{"compound": "carborundum (SiC)", "space_group": "P6₃mc, no. 186", "system": "decohesion between adjacent (0001) planes, wz, cut across a 1.90 Å interplanar spacing, Si/C terminations on opposite sides", "method": "r2SCAN", "remark": "on a k-mesh that may miss the band edges", "calculated Eg with the two halves rigidly pulled apart by 1.05 Å [eV]": 0.93, "calculated Eg with the two halves rigidly pulled apart by 1.4 Å [eV]": 0.73, "calculated Eg with the two halves rigidly pulled apart by 1.9 Å [eV]": 0.75, "calculated Eg with the two halves rigidly pulled apart by 2.6 Å [eV]": 0.50, "calculated Eg with the two halves rigidly pulled apart by 3.6 Å [eV]": 0.21}
{"compound": "zinc blende Si₀.₅Ge₀.₅", "system": "point defect Fe_{Si}, an ordered alloy, charge 0, spin 2, about C3v symmetry, nucleus: Si with 4 Ge at 2.39 to 2.40 Å, 7.86 Å from the atom with the most spin, mean of 6 alike", "method": "PBEsol on HSE06 geometries", "remark": "not a gapped ground state in this method; the isotropic part lacks core polarization", "²⁹Si isotropic hyperfine coupling constant [MHz]": -1.46, "axial spin-dipolar term b of the ²⁹Si A-tensor (A∥ = a_iso + 2b) [MHz]": -0.39}
{"compound": "interstitial B at the coincidence interface of C54 TiSi2(001) with N-terminated wurtzite AlN(000-1)", "system": "preferred site, 1 solute/0.79 nm², 4:9 surface cells, twisted by 0.1°, AlN strained by 2.5% and 1.9% in plane, shortest axis a and longest c", "method": "r2SCAN", "remark": "an idealized interface, with no sites tried inside the AlN", "shortest B–Si interatomic distance involving the solute [Å]": 2.02, "shortest B–Ti interatomic distance involving the solute [Å]": 2.66, "q_Bader of the B solute [e]": -2.04, "Voronoi atomic volume of segregated B [Å3]": 12.0}
{"compound": "gaseous BH3", "system": "name: borane", "method": "binary-encounter-Bethe (BEB) theory on G0W0 levels//ωB97X-D3(BJ)", "remark": "not checked against measurements", "total electron impact ionisation cross-section at 15 eV [Å²]": 0.270, "total electron impact ionisation cross-section at 20 eV [Å²]": 1.09, "total electron impact ionisation cross-section at 30 eV [Å²]": 2.30, "total electron impact ionisation cross-section at 50 eV [Å²]": 3.12, "total electron impact ionisation cross-section at 70 eV [Å²]": 3.23, "total electron impact ionisation cross-section at 100 eV [Å²]": 3.06}
{"compound": "vacant O site in amorphous In–Zn oxide (In:Zn = 2:1)", "system": "number of atoms: 168, sample index: 3", "method": "HISS + transition-state theory with r²SCAN prefactors", "remark": "a learned potential made the glass; not checked against measurements; corrected for the glass's own relaxation; a lower path may be missing", "log₁₀(D₀ / cm² s⁻¹) for charge state +2, 100–400 °C": -1.7}
{"compound": "solution-phase equilibrium H₂PO₄⁻ + [Sc(H₂PO₄)(H₂O)₅]²⁺ ⇌ [Sc(H₂PO₄)₂(H₂O)₄]⁺ + H₂O (solvent: water)", "system": "ligand, in any protonation state: phosphate", "method": "ωB97M-V/SMD//B3LYP-D4 with 12 explicit outer waters", "remark": "this method missed its lab check; the method's mean absolute error on like measurements is 2.5 log units", "log10 of the stability constant at 25 °C": 3.6, "standard-state reaction Gibbs free energy (25 °C) [kJ mol⁻¹]": -20.7}
{"compound": "BN", "space_group": "F-43m", "system": "C on B's site next to O on N's site, charge +1, C3v symmetry, atom: the defect's O, with 3 B as neighbours", "method": "r2SCAN", "Einstein wavenumber ν̃_E in the stiffest direction with the remaining atoms held fixed [cm-1]": 704, "Einstein wavenumber along the intermediate principal axis (all other atoms fixed) [cm-1]": 698, "Einstein wavenumber along the softest principal axis (all other atoms fixed) [cm-1]": 629}
{"compound": "metathesis reaction ScCl₃ + GeH₄ → ScHCl₂ + GeH₃Cl in the gas phase", "method": "CCSD(T)//ωB97X-D3(BJ)", "remark": "not checked against measurements", "enthalpy of reaction at 298 K [kJ mol⁻¹]": 161.3}
{"compound": "titanium monosilicide (TiSi)", "space_group": "Pnma, no. 62", "system": "nickel diffusion via vacancies, substituting for Si, with an Si vacancy partner, cell setting b < c < a", "method": "r2SCAN", "q_Bader(Ni) at the transition state [e]": -1.47, "μ(Ni) at the transition state [μ_B]": 0.01, "transition-state relaxation volume [Å3]": 3.6, "closest Ni-Si contact in the saddle-point configuration [Å]": 2.25, "closest Ni-Ti contact in the saddle-point configuration [Å]": 2.34}
{"compound": "MeCpH adsorbed on Si-terminated HfSi(210) (axes b < c < a)", "system": "MeCpH: 1-methylcyclopentadiene", "method": "rev-vdW-DF2", "nearest surface Hf distance from adsorbate C [Å]": 2.49, "nearest surface Si distance from adsorbate C [Å]": 1.94, "d_max(C-C) within the adsorbate [Å]": 1.55}
{"compound": "MgZnO2 (Pmc21) with H on 6.25% of the O sites (2.6×10²¹ cm⁻³)", "system": "ordered alloy, periodic array of neutral dopants, site beside 2 Mg and 2 Zn, at the undoped r2SCAN lattice, site symmetry m, no spin-orbit coupling", "method": "TASK on r²SCAN geometries", "remark": "not checked against measurements; another form is close in energy, and other methods may prefer it", "doping shift ΔEv of the lowest-energy component of the split VB edge [eV]": -0.529, "Bloch spectral weight of the lowest level of the split VBM [%]": 8, "doping-induced shift of the second-lowest VBM-derived level [eV]": -0.105, "VBM spectral weight (second split component from the bottom) [%]": 72, "doping-induced shift of the third-lowest level into which the valence band edge splits [eV]": 5.540, "spectral weight of the third-lowest split valence-band-edge level [%]": 7}
{"compound": "gaseous Zr(NMe2)3(OSiH3)", "system": "name: tris(dimethylamido)(siloxo)zirconium", "method": "binary-encounter-Bethe (BEB) theory on Hartree-Fock orbitals with an ωB97M-V threshold", "remark": "not checked against measurements", "maximum total electron-impact ionization cross section [Å²]": 32.7, "electron energy at the peak of the ionisation cross section [eV]": 76}
{"compound": "clean (1̄11) surface of monoclinic HfO₂", "system": "one impact of a neutral 5 eV H atom, normal incidence, impact parameters 0.80 Å to O (1.2 Å deep) and 1.59 Å to Hf (1.2 Å deep), slab at 0 K, depth measured from the topmost host atom, positive inward", "method": "r²SCAN molecular dynamics", "remark": "the total energy wasn't well conserved; one trajectory, not a mean", "rise in potential energy 235.2 fs into the simulation [eV]": 2.22}
{"compound": "ordered Hf₀.₅Zr₀.₅O₂", "space_group": "Pc, no. 7", "system": "La_{Hf}–Si_{Hf} complex, polar orthorhombic phase, Hf and Zr in alternate (001) planes, charge 0, spin 1/2, about C1 symmetry, nucleus: La with 8 O at 2.32 to 2.91 Å, part of the defect, 4.56 Å from the atom with the most spin", "method": "HSE06", "remark": "a lower, rearranged state exists; the isotropic part lacks core polarization", "principal ¹³⁹La hyperfine coupling of smallest magnitude [MHz]": 19.6, "intermediate-magnitude principal value of the ¹³⁹La hyperfine tensor [MHz]": 19.7, "largest-magnitude principal value of the HFC tensor A(¹³⁹La) [MHz]": 46.1}
{"compound": "gaseous GaCl2(hfac)", "system": "name: dichloro(hexafluoroacetylacetonato)gallium", "method": "r²SCAN-D4//ωB97X-D3(BJ)", "remark": "not checked against measurements", "vertical ionisation energy (VIE) [eV]": 10.32, "adiabatic ionization energy (AIE) [eV]": 10.07, "VEA [eV]": 2.17, "AEA [eV]": 2.84, "first VDE of the corresponding monoanion [eV]": 3.26}
{"compound": "non-crystalline In-Ga oxide of metal composition In:Ga = 1:2", "system": "H atom (neighbours Ga at 1.54 Å (which has 3 O), Ga at 2.10 Å (5 O); nearest O at 2.41 and 2.42 Å) at an O vacancy with two H 3.5 and 4.1 Å away (charge 0; as two H on metals; the missing O was bonded to 1 In and 2 Ga; the metals nearest to the vacant site are Ga at 2.0 Å, In at 2.0 Å, Ga at 2.3 Å, In at 3.0 Å and In at 3.5 Å)", "method": "LAK on r²SCAN geometries", "remark": "such values missed their lab check, which had only other elements; a learned potential made the glass", "electric quadrupole coupling constant C_Q of the ²H nucleus [MHz]": 0.091, "EFG asymmetry parameter η": 0.17}
{"compound": "a-InGaZnO (In:Ga:Zn = 1:2:1)", "system": "Zn atom (bonded to 4 O; 3.47 Å from the defect) at interstitial H (charge +1; as a hydroxyl; nearest metals In at 2.6 Å, Zn at 2.7 Å, In at 2.8 Å, Zn at 2.9 Å and In at 3.0 Å)", "method": "LAK on r²SCAN geometries", "remark": "such values missed their lab check; a learned potential made the glass", "⁶⁷Zn quadrupole coupling constant (C_Q) [MHz]": -25.1}
{"compound": "gas-phase insertion MoCp2Cl2 + SiCl2 → Mo(SiCl3)Cp2Cl", "method": "ωB97M-V//ωB97X-D3(BJ)", "remark": "this method missed its lab check on activation energies; spin-contaminated", "enthalpy barrier at 298 K with respect to the free reactants on the singlet potential energy surface [kJ mol⁻¹]": 9.0}
{"compound": "niobium trialuminide (NbAl₃)", "space_group": "I4/mmm, no. 139", "system": "N bound to the Nb vacancy, nitrogen with 5 Al in its first coordination shell", "method": "RPBE on rescaled r²SCAN geometries", "remark": "not checked against measurements", "vacancy trapping energy of interstitial nitrogen neglecting zero-point energy (positive when trapping is favorable) [eV]": 1.24, "Eb(N–vacancy) for interstitial N (positive = bound, incl. r²SCAN ZPE) [eV]": 1.25}
{"compound": "a-InGaZnO (In:Ga:Zn = 1:3:6)", "system": "Ga atom (bonded to 4 O; 3.42 Å from the defect) at an O vacancy holding one H (charge -1; as H on metal; the missing O was bonded to 2 Ga and 2 Zn; nearest metals Zn at 1.8 Å, Zn at 2.2 Å, Ga at 2.7 Å, Ga at 3.1 Å and Ga at 3.4 Å)", "method": "r2SCAN", "remark": "such values missed their lab check; a learned potential made the glass; it may ionize in a larger cell; metals trap two of the electrons, and in HSE06 such forms are almost never as stable as charge +1", "gallium-71 quadrupolar coupling C_Q [MHz]": -14.0, "EFG asymmetry parameter η": 0.55}
{"compound": "ruthenia (RuO₂)", "space_group": "P4₂/mnm, no. 136", "system": "(1 1 0)-oriented surface, rutile form, slab 15.8 Å thick, relaxed with (1×1) periodicity, cleavage between atomic layers separated by 0.70 Å, top and bottom terminated by O", "method": "r2SCAN", "E_vac − EF [eV]": 5.45, "expt.": "RuO2 (P42/mnm): work function = 5 eV (approximate, electrode)"}
{"compound": "wurtzite AlN", "space_group": "P63mc", "system": "S on N's site next to Zr on Al's site, charge +1, spin 1/2, about Cs symmetry, nucleus: Zr with 4 N at 2.04 to 2.42 Å and 1 S at 2.44 Å, part of the defect and with the most spin", "method": "PBEsol on HSE06 geometries", "remark": "not checked against measurements", "⁹¹Zr nuclear quadrupole coupling constant (NQCC) [MHz]": -25.2}
{"compound": "interstitial H near the interfaces of the Si(001)/SiO₂/ZrO₂ stack", "system": "2.7 Å into a-SiO₂ from interface 3, where SiO₂ meets ZrO₂ (second interface), +1 charge: 1 O neighbour(s), -1 charge: 1 Si neighbour(s)", "method": "HISS", "remark": "one site in one model; the same calculation in HSE06 missed its lab check", "energy of the +1/-1 charge transition level above the valence-band maximum of silicon [eV]": 0.94}
{"compound": "amorphous SiO₂ surface model (OH coverage = 4.1 nm⁻²)", "system": "band of the bend of OH bonded to Si (mixed with the motion of the slab's own bonds; one mode per cell) at the reacting site after the step O-H* + (O)2HfCl2* → (O)3HfCl* + HCl (earlier: HfCl4 binds at O-H and loses Cl as HCl, then the grafted group loses Cl as HCl to another O-H), cell area 1.5 nm²", "method": "r²SCAN+rVV10", "remark": "not checked against measurements; one small patch, and a learned potential made the glass; the product may have lower forms; less sure, as it couples to atoms that were held", "IR band intensity per simulation cell (electric field along the surface normal) [km/mol]": 40}